Calculated properties

According to DFT (r2SCAN), Sc7Pt2Te2 (space group Imm2) has a shear modulus of 37 GPa and a Young modulus of 97 GPa.

At the DFT-PBEsol level, Na₂CdO₂ (sodium cadmium oxide) (space group Pbcn, No. 60) shows a volume of 14.6 Å³ per atom.

According to DFT (r2SCAN), BaHfF₆ (barium hafnium fluoride) (space group Fm3̄m, No. 225) has a magnetic moment of 0.00 μB per atom.

At the hybrid DFT (HSE06) level, Sb1 Se2 Th1 (space group P3̄m1, No. 164) shows a calculated Eg (direct) of 1.48 eV.

According to DFT-PBE, ZnH2P2O5 (space group I41) has a volume of 30.3 Å³ per atom.

At the DFT (r2SCAN) level, Rb₃Na₂Lu₅O₁₀ (rubidium sodium lutetium oxide) (space group P1̄, No. 2) shows a volume of 15.4 Å³ per atom.

According to DFT (r2SCAN), Na₃P₁₁ (sodium phosphide) (space group Pbcn, No. 60) has a calculated density of 2.12 g/cm3, a formation energy ΔEcp relative to the most competing phases of -6 meV/atom and a cohesive energy (E_coh) of 3.21 eV atom⁻¹.

According to hybrid DFT (HSE06), Cs₃AuSn₄ intermetallic (space group R3m, No. 160) has a calculated Eg (direct) of 1.49 eV.

According to DFT (r2SCAN), ScMgSn intermetallic (space group I4/mmm, No. 139) has a magnetic moment of 0.00 μB per atom.

According to a test of r2SCAN+U+rVV10's magnetic order (no splitting calculated), O'3-NaNiO₂ has an average altermagnetic splitting ⟨ΔE⟩ from HSE06 of 0.000 eV.

According to r2SCAN+rVV10, B1 C1 Pr2 (space group C2/m, No. 12) (remark: 4f moments left out) has a magnetic moment of 0.00 μB per atom.

At the r2SCAN+rVV10 level, RbScTiO₄ (rubidium scandium titanium oxide) (space group P1̄, No. 2) shows a calculated density of 3.76 g/cm3, a formation energy ΔEcp relative to the most competing phases of 40 meV/atom and a cohesive energy (E_coh) of 6.30 eV atom⁻¹.

At the DFT (r2SCAN) level, CaCe₂PbN (calcium cerium lead nitride) (space group P4/mmm, No. 123) shows a magnetic moment of 0.50 μB per atom.

At the DFT (r2SCAN) level, a (110) slab of LaZn₂Al₂ intermetallic (space group I4/mmm, No. 139) shows an E_vac − EF of 3.74 eV.

At the DFT (r2SCAN) level, Mg₂VPt₃ intermetallic (space group P4/mmm, No. 123) shows a volume of 15.2 Å³ per atom.

As measured, HgSe (F-43m) has a band gap of 0.0 eV (zero-gap material). According to hybrid DFT (HSE06), HgSe (space group C2/c) has a calculated band-gap energy of 1.79 eV.

According to r2SCAN+D4, C₂H₇As (space group Cmc2₁, No. 36) has an E_form of -0.09 eV atom⁻¹.

At the DFT (r2SCAN) level, BiOsTcO₆ (bismuth osmium technetium oxide) (space group P3̄1c, No. 163) shows a magnetic moment of 0.00 μB per atom.

As measured, Mg2Ga (P-62c) has a density of 3.25 g/cm³ (single crystal, X-ray density). At the DFT-PBE level, Mg₂Ga intermetallic (space group P6̄2c, No. 190) shows a calculated density of 3.23 g/cm3, a formation energy ΔEcp relative to the most competing phases of -5 meV/atom, a cohesive energy (E_coh) of 2.01 eV atom⁻¹ and an electronic DOS g(EF) of 0.37 per eV per atom.

At the r2SCAN+rVV10 level, 1T-VCl₂ shows a current spin polarization P (maximized over direction) of 0.0 %, a maximum altermagnetic splitting ΔE_max of 0.00 eV and a mean altermagnetic band splitting of 0.000 eV.

At the PET-OMat, by classical dynamics level, LaCeNp₂O₆ (lanthanum cerium neptunium oxide) (space group Pm, No. 6) (temperature: 1600) shows a mean linear thermal expansion coefficient from 300 to 1600 K by molecular dynamics with a universal interatomic potential of 27.7 ppm/°C.

According to hybrid DFT (HSE06), CoFe3Se4 (space group P-42m) has a calculated band-gap energy of 1.37 eV.

At the PBEsol, on the structure from r2SCAN, of the electrons alone level, Ba4GeSiO4 (space group Pmn21) shows a n_PBEsol of 2.957 and a PBEsol birefringence of 0.231.

At the hybrid DFT (HSE06) level, BaAlPbH (barium aluminum lead hydride) (space group P3m1, No. 156) shows an E_form of -0.51 eV atom⁻¹.